Computed values

formula, symmetry, system, theory, remark, result
BaPbTi2O6 (barium lead titanium oxide), Pmm2, +1% [001] uniaxial strain, PBEsol, -, energy relative to the unstrained structure 0.153 meV/atom; applied uniaxial stress (σ > 0 for tension) 0.495 GPa
NbWO4, Cmmm, -1.5% uniaxial strain along [100], PET-OMAD-S (machine-learned potential), -, energy relative to the unstrained structure 4.381 meV/atom; applied uniaxial stress (σ > 0 for tension) -8.141 GPa
chromic bromide, -, "two-dimensional (2D) nanosheet, +1% in-plane biaxial strain", MACE-MPA-0 (machine-learned potential), -, energy relative to the unstrained structure 1.237 meV/atom; mean in-plane stress (σ_xx + σ_yy)/2 (negative in compression) 0.424 N/m
cubic barium titanium oxide, Pm-3m, -1.5% isotropic strain within the (001) plane, PBEsol, -, energy relative to the unstrained structure 6.967 meV/atom; half-trace of the in-plane stress tensor (compression negative) -5.758 GPa
PdNiGe (palladium nickel germanide), P4/nmm, +1.5% isotropic strain within the (001) plane, MACE-MPA-0 (machine-learned potential), -, energy relative to the unstrained structure 3.945 meV/atom; half-trace of the in-plane stress tensor (compression negative) 2.951 GPa
Si5C3Ge2, I-4m2, +0.8% isotropic strain within the (001) plane, SevenNet-l3i5 (machine-learned potential), doubtful: it relaxed to a cell whose proportions differ from the given one's by over 8%, energy relative to the unstrained structure 0.644 meV/atom; half-trace of the in-plane stress tensor (compression negative) 0.906 GPa
Nb2Hg2O7 pyrochlore, -, -0.5% isotropic strain within the (001) plane, PBEsol, -, energy relative to the unstrained structure 0.484 meV/atom; half-trace of the in-plane stress tensor (compression negative) -1.279 GPa
La3Si2 (lanthanum silicide), P4/mbm, "(001) biaxial strain, ε_∥ = -2.4%, ε_⊥ = 0", SevenNet-l3i5 (machine-learned potential), -, energy relative to the unstrained structure 15.05 meV/atom; half-trace of the in-plane stress tensor (compression negative) -3.731 GPa